Simulation summary

With PW91, we obtain for monoclinic Ba2LaNbO6 (C2/m, monoclinic) (-3.6% biaxial strain in the (001) plane) a me* of 0.82 m0. With GGA-PBEsol, we obtain for Li2NbBiO6 (R3) (R3 order with 60% unlike pairs) a relative energy taking the R3 atomic ordering with 70% unlike-species pairs as zero of 16.57 meV per atom.